Computed values

additional O atom in a-Mo₂C, mean over cells, at the highest saddle of the easiest endless path / r²SCAN (remark: a learned potential made the glass) / distance from O to the nearest host atom 1.97 Å / coordination number of O 4.7